Computed values

Formula	Space group	Case	Functional	Remark	Result
H2CoO2	C2/m	Ag substituting for Co, 1 in 6	B3LYP	doubtful: the moment doesn't fit the electron count, so bands are partly filled on this k-mesh	calculated max. energy gap near E_F 2.442 eV; calculated highest occupied to lowest unoccupied eigenvalue gap 0.000 eV; total spin moment m_s of the cell 3.5 Bohr magnetons; largest on-site spin moment 2.876 Bohr magnetons
ScAlN2	P3m1	-	DFT (r2SCAN)	-	calculated max. energy gap near E_F 3.754 eV; calculated highest occupied to lowest unoccupied eigenvalue gap 3.754 eV